DFT results

crystal; functional; remark; activation entropy at 298 K and 1 bar (from separated reactants, singlet path) [J/(mol K)]; zero-point contribution to the activation enthalpy (from separated reactants, singlet path) [kJ/mol]
exchange reaction RhCl₃(g) + SiH(CH₃)₃(g) → RhHCl₂(g) + SiCl(CH₃)₃(g); ωB97X-D3(BJ); a ground state's spin is unsure; -186.7; 4.1